Calculated properties

* cubic perovskite KMnCl3: G0W0+BSE binding energy Eb of the lowest-energy direct exciton 1.191 eV, refractive index at 589 nm including excitonic effects 1.713
* triclinic C4H8N3O4P [P1], at 1.5 GPa: HSE06+BSE binding energy Eb of the lowest-energy direct exciton 1.620 eV, energy of the first bright exciton 3.125 eV, refractive index at 589 nm including excitonic effects 1.878
* rhombohedral Cs3TlF4 [R3m]: HSE06+BSE binding energy Eb of the lowest-energy direct exciton 1.614 eV, energy of the first bright exciton 4.226 eV, refractive index at 589 nm including excitonic effects 1.788
* C2H4N2O2 [P21/c]: G0W0+BSE binding energy Eb of the lowest-energy direct exciton 1.966 eV, energy of the first bright exciton 5.691 eV, refractive index at 589 nm including excitonic effects 1.674
* β-ZnB4O7: HSE06+BSE binding energy Eb of the lowest-energy direct exciton 1.118 eV, refractive index at 589 nm including excitonic effects 1.817
* cubic Sr2AlNbO6 [Fm-3m]: HSE06+BSE binding energy Eb of the lowest-energy direct exciton 0.954 eV, refractive index at 589 nm including excitonic effects 2.110
* rhombohedral GaSCl [R3m], in the AlSCl lattice: HSE06+BSE binding energy Eb of the lowest-energy direct exciton 0.475 eV, energy of the first bright exciton 3.533 eV, refractive index at 589 nm including excitonic effects 2.248
* rhombohedral Y6WO12 [R-3], at 12 GPa: HSE06+BSE binding energy Eb of the lowest-energy direct exciton 0.742 eV, energy of the first bright exciton 3.911 eV, optical reflectance for 589 nm light 13.80 %, optical constant n at 589 nm 2.182
* triclinic C10H12As2O4 [P-1]: HSE06+BSE binding energy Eb of the lowest-energy direct exciton 2.482 eV, energy of the first bright exciton 3.956 eV
* Sb2SO5 [Cm], at 5 GPa: HSE06+BSE binding energy Eb of the lowest-energy direct exciton 0.439 eV, energy of the first bright exciton 3.610 eV, refractive index at 589 nm including excitonic effects 2.469
* BeS [P-3m1]: HSE06+BSE binding energy Eb of the lowest-energy direct exciton 0.736 eV, energy of the first bright exciton 5.322 eV, refractive index at 589 nm including excitonic effects 2.292
* monoclinic C3H9ClPb [P21/m], at 4 GPa: HSE06+BSE binding energy Eb of the lowest-energy direct exciton 0.734 eV, energy of the first bright exciton 4.595 eV, refractive index at 589 nm including excitonic effects 2.002